Simulation summary

Crystal	Symmetry	Theory	V/N [Å³/atom]
Cu3 F12 K2 Li1	C2	r²SCAN	13.9
Ge1 Hf4 N2	Cmcm	r²SCAN	14.9